a collision-limit estimate on ωB97M(2)//PBE0-D3(BJ) with Lindemann falloff gives the gas-phase reaction CoCl2 → CoCl + Cl (remark: not checked against measurements) a decadic logarithm of the maximum rate coefficient in s⁻¹ at 300 °C in 100 Pa of N$_2$ of -25.4.
a collision-limit estimate on ωB97M(2)//PBE0-D3(BJ) with Lindemann falloff predicts that the gas-phase reaction CuI → Cu + I (remark: not checked against measurements) has a decadic logarithm of the maximum rate coefficient in s⁻¹ at 300 °C in 100 Pa of N$_2$ of -18.1.
a collision-limit estimate on PBE0-D3(BJ) with Lindemann falloff predicts that the gas-phase reaction Al(N(CH3)2)(C2H5)2 → Al(N(CH3)2)(C2H5) + C2H5 (remark: not checked against measurements) has a decadic logarithm of the maximum rate coefficient in s⁻¹ at 300 °C in 100 Pa of N$_2$ of -8.1.
a collision-limit estimate on CCSD(T)//PBE0-D3(BJ) with Lindemann falloff predicts that the gas-phase reaction SiI3CH3 → CH3 + SiI3 (remark: not checked against measurements) has a decadic logarithm of the maximum rate coefficient in s⁻¹ at 300 °C in 100 Pa of N$_2$ of -13.6.
a collision-limit estimate on ωB97M(2)//PBE0-D3(BJ) with Lindemann falloff gives the gas-phase reaction Ti(CH3)Cl3 → Ti(CH3)Cl2 + Cl (remark: not checked against measurements) a decadic logarithm of the maximum rate coefficient in s⁻¹ at 300 °C in 100 Pa of N$_2$ of -20.1.
a collision-limit estimate on CCSD(T)//PBE0-D3(BJ) with Lindemann falloff predicts that the gas-phase reaction HCOOH → HCO + OH (remark: not checked against measurements) has a decadic logarithm of the maximum rate coefficient in s⁻¹ at 300 °C in 100 Pa of N$_2$ of -26.8.
a collision-limit estimate on ωB97M-V//PBE0-D3(BJ) with Lindemann falloff gives the gas-phase reaction BH2Br → BH2 + Br (remark: not checked against measurements) a decadic logarithm of the maximum rate coefficient in s⁻¹ at 300 °C in 100 Pa of N$_2$ of -28.3.
transition-state theory on ωB97M(2)//PBE0-D3(BJ) with Lindemann falloff predicts that the gas-phase reaction Ni(EtCp)2 → Ni(EtCp)(CH3) + cyclo[C(CH2)CHCHCHCH] (remark: the same calculation in ωB97M-V missed its lab check on main-group rates; the saddle lies below the separated products; a bond opens before this saddle, over an unknown barrier) has a decadic logarithm of the maximum rate coefficient in s⁻¹ at 300 °C in 100 Pa of N$_2$ of -12.5.
transition-state theory on PBE0-D3(BJ)//ωB97M-V with Lindemann falloff predicts that the gas-phase reaction Co(Me-amd)2 → CoH(Me-amd) + CH3NC(CH3)NCH2 (Me-amd: N,N'-dimethylacetamidinate) (remark: the same calculation in ωB97M-V missed its lab check on main-group rates; the saddle lies below the separated products; a ground state's spin is unsure; a bond opens before this saddle, over an unknown barrier) has a decadic logarithm of the maximum rate coefficient in s⁻¹ at 300 °C in 100 Pa of N$_2$ of -5.0.
a collision-limit estimate on r²SCAN-D4//PBE0-D3(BJ) with Lindemann falloff predicts that the gas-phase reaction Al(C2H5)2(CH3) → Al(C2H5)2 + CH3 (remark: not checked against measurements) has a decadic logarithm of the maximum rate coefficient in s⁻¹ at 300 °C in 100 Pa of N$_2$ of -11.4.
a collision-limit estimate on PBE0-D3(BJ) with Lindemann falloff predicts that the gas-phase reaction RhF4 → RhF3 + F (remark: not checked against measurements) has a decadic logarithm of the maximum rate coefficient in s⁻¹ at 300 °C in 100 Pa of N$_2$ of -9.5.
a collision-limit estimate on r²SCAN-D4//PBE0-D3(BJ) with Lindemann falloff gives the gas-phase reaction RuCp2 → RuCp + Cp (remark: not checked against measurements) a decadic logarithm of the maximum rate coefficient in s⁻¹ at 300 °C in 100 Pa of N$_2$ of -30.1.